{"compound": "Ga₂Cu₄AuAgTe₈", "space_group": "Imm2", "method": "DFT-PBEsol", "ΔH_f [eV per atom]": -0.1}
{"compound": "plutonium(III) chloride", "space_group": "P6₃/m", "method": "PET-OMat-S (machine-learned potential)", "ΔH_f [eV per atom]": -2.2, "measured": "formation enthalpy = -230 kcal/mol (298 K)"}
{"compound": "MgHN", "space_group": "Ama2", "method": "DFT-r2SCAN", "ΔH_f [eV per atom]": -0.7}
{"compound": "MoIr₂ intermetallic", "space_group": "Pnma", "method": "MACE-MPA-0 (machine-learned potential)", "ΔH_f [eV per atom]": -0.3}
{"compound": "PtAuAg₂ intermetallic", "space_group": "Pmm2", "method": "MACE-MPA-0 (machine-learned potential)", "ΔH_f [eV per atom]": 0.0}
{"compound": "ScZr₂Au₆ intermetallic", "space_group": "C2/m", "method": "DFT-PBEsol", "ΔH_f [eV per atom]": -0.7}
{"compound": "PtBiSb (platinum bismuth antimonide)", "space_group": "P2₁3", "method": "SevenNet-0 (machine-learned potential)", "ΔH_f [eV per atom]": -0.4}
{"compound": "PdAsN", "space_group": "P2₁3", "method": "PET-MAD-S 1.6 (machine-learned potential)", "ΔH_f [eV per atom]": 0.2}
{"compound": "Ti₅SiCN₃", "space_group": "Imm2", "method": "DFT-HSE06", "ΔH_f [eV per atom]": -1.2}
{"compound": "Pb₂Cs₄Cl₄I₃Br", "space_group": "Amm2", "method": "BEEF-vdW", "ΔH_f [eV per atom]": -1.7}
{"compound": "TiSn₄Se₁₀ (titanium tin selenide)", "space_group": "P3̄m1", "method": "r²SCAN+rVV10", "remark": "doubtful: it includes the strain energy of another functional's geometry", "ΔH_f [eV per atom]": -0.6}
{"compound": "MgLa₃Al₂ intermetallic", "space_group": "P3̄m1", "method": "DFT-r2SCAN", "ΔH_f [eV per atom]": -0.3}